Calculated properties

[r²SCAN+rVV10 shifted to the HSE06 gap] Cs3CaGe2Br9 (P-3m1): onset of direct absorption at 1 per μm = 2.90 eV, theoretical onset above band gap = 0.10 eV, onset of direct absorption at 10 per μm = 3.21 eV, direct absorption at 589 nm = 0.00 per μm, efficiency of an ideal solar cell 0.5 μm thick by direct absorption = 5.8 %
[r²SCAN+U shifted to the HSE06 gap] Rb8Co3O8 (C2/m): onset of direct absorption at 1 per μm = 3.51 eV, theoretical onset above band gap = 0.43 eV, onset of direct absorption at 10 per μm = 4.53 eV, direct absorption at 589 nm = 0.00 per μm, efficiency of an ideal solar cell 0.5 μm thick by direct absorption = 1.0 %
[r²SCAN+rVV10 shifted to the HSE06 gap] InGaF4 (C2/c): onset of direct absorption at 1 per μm = 4.25 eV, theoretical onset above band gap = 0.45 eV, onset of direct absorption at 10 per μm = 4.61 eV, direct absorption at 589 nm = 0.00 per μm, efficiency of an ideal solar cell 0.5 μm thick by direct absorption = 0.0 %
[r²SCAN shifted to the HSE06 gap] Ce3AgSiS7 (P63): onset of direct absorption at 1 per μm = 2.91 eV, theoretical onset above band gap = 0.18 eV, onset of direct absorption at 10 per μm = 4.25 eV, direct absorption at 589 nm = 0.00 per μm, efficiency of an ideal solar cell 0.5 μm thick by direct absorption = 4.4 %
[r²SCAN+rVV10 shifted to the HSE06 gap] Rb2KH3 (Immm): onset of direct absorption at 1 per μm = 4.06 eV, theoretical onset above band gap = 0.01 eV, onset of direct absorption at 10 per μm = 4.22 eV, direct absorption at 589 nm = 0.00 per μm, efficiency of an ideal solar cell 0.5 μm thick by direct absorption = 0.0 %
[r²SCAN+rVV10 shifted to the HSE06 gap] Cs2MnS2 (Ibam): onset of direct absorption at 1 per μm = 3.92 eV, theoretical onset above band gap = 0.39 eV, onset of direct absorption at 10 per μm = 3.98 eV, direct absorption at 589 nm = 0.00 per μm, efficiency of an ideal solar cell 0.5 μm thick by direct absorption = 0.1 %
[r²SCAN+rVV10 shifted to the HSE06 gap] C17H19Co (P21): onset of direct absorption at 1 per μm = 3.52 eV, theoretical onset above band gap = 0.03 eV, onset of direct absorption at 10 per μm = 4.19 eV, direct absorption at 589 nm = 0.00 per μm, efficiency of an ideal solar cell 0.5 μm thick by direct absorption = 0.7 %
[r²SCAN shifted to the HSE06 gap] Yb2Zn(SO4)2(TeO3)2 (P-1): onset of direct absorption at 1 per μm = 4.53 eV, theoretical onset above band gap = 0.06 eV, onset of direct absorption at 10 per μm = 5.12 eV, direct absorption at 589 nm = 0.00 per μm, efficiency of an ideal solar cell 0.5 μm thick by direct absorption = 0.0 %
[r²SCAN shifted to the HSE06 gap] Pr2Be2GeO7 (P-421m) (remark: 4f levels left out): onset of direct absorption at 1 per μm = 6.28 eV, theoretical onset above band gap = 0.19 eV, onset of direct absorption at 10 per μm = 6.80 eV, direct absorption at 589 nm = 0.00 per μm, efficiency of an ideal solar cell 0.5 μm thick by direct absorption = 0.0 %
[r²SCAN+rVV10 shifted to the HSE06 gap] C16H38N4O4 (P-1): onset of direct absorption at 1 per μm = 7.16 eV, theoretical onset above band gap = 0.02 eV, onset of direct absorption at 10 per μm = 7.40 eV, direct absorption at 589 nm = 0.00 per μm, efficiency of an ideal solar cell 0.5 μm thick by direct absorption = 0.0 %
[r²SCAN+rVV10 shifted to the HSE06 gap] C15H13Br4NO4 (P-1): onset of direct absorption at 1 per μm = 3.32 eV, theoretical onset above band gap = 0.01 eV, onset of direct absorption at 10 per μm = 3.37 eV, direct absorption at 589 nm = 0.00 per μm, efficiency of an ideal solar cell 0.5 μm thick by direct absorption = 2.2 %
[r²SCAN+rVV10 shifted to the HSE06 gap] C14H12CdO8S (P2/c): onset of direct absorption at 1 per μm = 4.40 eV, theoretical onset above band gap = 0.00 eV, onset of direct absorption at 10 per μm = 4.43 eV, direct absorption at 589 nm = 0.00 per μm, efficiency of an ideal solar cell 0.5 μm thick by direct absorption = 0.0 %
[r²SCAN+rVV10 shifted to the HSE06 gap] RaBiO2Br (Cmcm): onset of direct absorption at 1 per μm = 4.55 eV, theoretical onset above band gap = 0.47 eV, onset of direct absorption at 10 per μm = 4.93 eV, direct absorption at 589 nm = 0.00 per μm, efficiency of an ideal solar cell 0.5 μm thick by direct absorption = 0.0 %
[r²SCAN shifted to the HSE06 gap with spin–orbit coupling] Cs2NaTlI4 (P2/m): onset of direct absorption at 1 per μm = 3.81 eV, theoretical onset above band gap = 0.14 eV, onset of direct absorption at 10 per μm = 4.05 eV, direct absorption at 589 nm = 0.00 per μm, efficiency of an ideal solar cell 0.5 μm thick by direct absorption = 0.2 %
[r²SCAN shifted to the HSE06 gap] CaCuF5 (C2/c): onset of direct absorption at 1 per μm = 3.60 eV, theoretical onset above band gap = 0.01 eV, onset of direct absorption at 10 per μm = 4.20 eV, direct absorption at 589 nm = 0.00 per μm, efficiency of an ideal solar cell 0.5 μm thick by direct absorption = 0.9 %
[r²SCAN shifted to the HSE06 gap] AgBiMo4O14 (I4): onset of direct absorption at 1 per μm = 4.27 eV, theoretical onset above band gap = 0.27 eV, onset of direct absorption at 10 per μm = 4.63 eV, direct absorption at 589 nm = 0.00 per μm, efficiency of an ideal solar cell 0.5 μm thick by direct absorption = 0.0 %
[r²SCAN+rVV10 shifted to the HSE06 gap] AlCl5 (Cm): onset of direct absorption at 1 per μm = 4.46 eV, theoretical onset above band gap = 1.18 eV, onset of direct absorption at 10 per μm = 5.46 eV, direct absorption at 589 nm = 0.00 per μm, efficiency of an ideal solar cell 0.5 μm thick by direct absorption = 0.2 %
[r²SCAN shifted to the HSE06 gap] Bi2TeO6 (Cmce): onset of direct absorption at 1 per μm = 3.53 eV, theoretical onset above band gap = 0.69 eV, onset of direct absorption at 10 per μm = 4.12 eV, direct absorption at 589 nm = 0.00 per μm, efficiency of an ideal solar cell 0.5 μm thick by direct absorption = 1.2 %
[r²SCAN+rVV10 shifted to the HSE06 gap] Na2CaP2S6·8H2O (C2/c): onset of direct absorption at 1 per μm = 4.66 eV, theoretical onset above band gap = 0.18 eV, onset of direct absorption at 10 per μm = 4.96 eV, direct absorption at 589 nm = 0.00 per μm, efficiency of an ideal solar cell 0.5 μm thick by direct absorption = 0.0 %
[r²SCAN shifted to the HSE06 gap] Li7NbO6 (R3): onset of direct absorption at 1 per μm = 5.61 eV, theoretical onset above band gap = 0.25 eV, onset of direct absorption at 10 per μm = 5.66 eV, direct absorption at 589 nm = 0.00 per μm, efficiency of an ideal solar cell 0.5 μm thick by direct absorption = 0.0 %
[r²SCAN+U shifted to the HSE06 gap] CaV2O5 (Cmcm): onset of direct absorption at 1 per μm = 3.58 eV, theoretical onset above band gap = 0.02 eV, onset of direct absorption at 10 per μm = 4.16 eV, direct absorption at 589 nm = 0.00 per μm, efficiency of an ideal solar cell 0.5 μm thick by direct absorption = 0.8 %
[r²SCAN+rVV10 shifted to the HSE06 gap] C4H3BrClN3 (P21/c): onset of direct absorption at 1 per μm = 4.27 eV, theoretical onset above band gap = 0.14 eV, onset of direct absorption at 10 per μm = 4.35 eV, direct absorption at 589 nm = 0.00 per μm, efficiency of an ideal solar cell 0.5 μm thick by direct absorption = 0.0 %
[r²SCAN shifted to the HSE06 gap] NaMgHgF5 (C2/c): onset of direct absorption at 1 per μm = 4.83 eV, theoretical onset above band gap = 0.31 eV, onset of direct absorption at 10 per μm = 5.64 eV, direct absorption at 589 nm = 0.00 per μm, efficiency of an ideal solar cell 0.5 μm thick by direct absorption = 0.0 %
[r²SCAN shifted to the HSE06 gap] YTiO3Br (C2/m): onset of direct absorption at 1 per μm = 4.36 eV, theoretical onset above band gap = 0.00 eV, onset of direct absorption at 10 per μm = 5.03 eV, direct absorption at 589 nm = 0.00 per μm, efficiency of an ideal solar cell 0.5 μm thick by direct absorption = 0.0 %